Fe₄Na₃S₆ (Cm, no. 8) by r2SCAN => mass per unit volume 2.90 g/cm^3, crystal binding energy relative to isolated atoms 3.86 eV/atom, density of states at the Fermi level 0.633 per eV per atom
FeMoO₅P (C2/c, no. 15) by r²SCAN+U => mass per unit volume 4.54 g/cm^3, formation energy with respect to competing phases 8 meV atom⁻¹
PaInCeO₆ (Cmcm, no. 63) by r²SCAN+U => mass per unit volume 8.42 g/cm^3, formation energy with respect to competing phases 44 meV atom⁻¹
Cr₂Ag₆O₉ (P-3m1, no. 164) by r2SCAN => mass per unit volume 6.03 g/cm^3, formation energy with respect to competing phases 40 meV atom⁻¹, crystal binding energy relative to isolated atoms 3.88 eV/atom
Mn₃LiO₆ (Pmn2₁, no. 31) by r²SCAN+U => mass per unit volume 4.50 g/cm^3
stibnite (antimony(III) sulfide) by r²SCAN+rVV10 => mass per unit volume 4.56 g/cm^3, formation energy with respect to competing phases -68 meV atom⁻¹, crystal binding energy relative to isolated atoms 3.28 eV/atom [experimental value: density 4.6 g/cm³ (black, 298 K), cohesive energy 3.12 eV per atom (heats of formation)]
GdIrGe2 (Immm) by r2SCAN => mass per unit volume 10.71 g/cm^3, crystal binding energy relative to isolated atoms 5.57 eV/atom, density of states at the Fermi level 0.31 per eV per atom
IrFeGe (F-43m, no. 216) by r2SCAN => mass per unit volume 10.99 g/cm^3, formation energy with respect to competing phases 55 meV atom⁻¹, crystal binding energy relative to isolated atoms 5.43 eV/atom, density of states at the Fermi level 0.20 per eV per atom